{"formula": "Nb2CoIrPb2", "sg": "P-4m2", "xc": "LDA", "mean electron effective mass [electron masses]": 0.29}
{"formula": "Sc3Zr3MnAs2", "sg": "P31m, no. 157", "case": "neutral native Zr interstitial, 27-atom host supercell", "xc": "HSE06", "density of states within about 0.4 eV of the Fermi level [states/eV per atom]": 0.614}
{"formula": "Co2Pt6Cu5Ni3", "sg": "C2", "xc": "r2SCAN", "density of states within about 0.4 eV of the Fermi level [states/eV per atom]": 0.788, "spin polarisation near the Fermi level [%]": -52.06, "largest spin moment on one atom [μB]": 2.133}
{"formula": "Ba2CaF6", "sg": "Immm", "xc": "r2SCAN+SOC", "calculated band gap [eV]": 7.28}